First-principles data

1. Cd(OH)Cl·2H₂O (Cm): r²SCAN+rVV10 net magnetic moment μ 0.00 μ_B/atom
2. Gd2Th3C (R-3m): DFT-r2SCAN enthalpy of formation -0.10 eV per atom
3. antiperovskite Mn₃NiN (Pm-3m): DFT-r2SCAN largest atomic magnetic moment 3.08 μB, J_s 0.00 T, magnitude of the spin polarisation P at the Fermi energy 0.0 %, magnetic energy difference ΔE = E_other − E_FM (lowest-energy other order) -42 meV per magnetic atom
4. α-MnSO₄, start: r²SCAN: G₀W₀@r²SCAN G₀W₀(r²SCAN) bandgap 7.08 eV, minimum spin-conserving direct band gap (r2SCAN+G0W0) 7.40 eV, spin splitting of the conduction band edge (r2SCAN+G0W0) 0.00 eV, valence band edge spin splitting (G0W0 on r2SCAN) 0.00 eV
5. TaPb₂ (I4/mmm): DFT-r2SCAN average volume per atom 27.4 Å³ per atom
6. Li5Nd4LuSe2S8 (P-1): DFT-r2SCAN modulus of elasticity in shear 24 GPa, elastic modulus (E) 62 GPa
7. Li₄SnS₄ (C2): DFT-PBEsol average volume per atom 19.9 Å³ per atom
8. Nb2VO6 (P42/mnm): r²SCAN+rVV10 calculated band gap 0.13 eV
9. Co5O8H2 (P2/m): r²SCAN+U calculated band gap 2.37 eV
10. Zn₂SiS₄ (Pmn2₁): DFT-PBE net magnetic moment μ 0.00 μ_B/atom
11. Re3Te2S2Cl (P-1): DFT-PBE average volume per atom 26.8 Å³ per atom
12. TlSe-type TlInS₂: Slack's formula on r²SCAN's elastic constants κ_lat at room temperature from Slack's equation 0.9 W m-1 K-1